crystal	system	functional	remark	result
hydroxyl-covered wurtzite-type ZnO(0001) bearing 5.6 bridge-bonded OH groups per square nanometer	surface Zn atom (bonded to 5 O; 1.1 Å below the adsorbate-free surface's top heavy atom; one of 2 alike) beside intact adsorbed aniline, at a coverage of 0.92/nm²	PBEsol ΔSCF on r2SCAN+rVV10 geometries	the slab has an unscreened polarization field; the slab's own field lowers the top's lines by roughly 0.2 eV against the substrate's; a bond of the surface opens	ΔBE(Zn 2p3/2) vs. the substrate peak -0.08 eV
pristine surface of amorphous InGaZnO₄	surface Zn atom (bonded to 3 O, and to Cl of the adsorbate; 1.5 Å below the adsorbate-free surface's top heavy atom; one of 2 alike) beside reacted SiMe3Cl (split into C3H9Si (on O) and Cl (on Zn)), at a coverage of 0.86/nm²	r2SCAN ΔSCF on r2SCAN+rVV10 geometries	its lab check passed, but had no case like this; one small patch, and a learned potential made the glass; other products may be lower	ΔBE(Zn 2p3/2) vs. the substrate peak 0.31 eV; initial-state term of ΔEB(Zn 2p3/2) relative to the substrate line 0.18 eV; core-hole screening contribution to the Zn 2p3/2 BE shift relative to the substrate signal 0.13 eV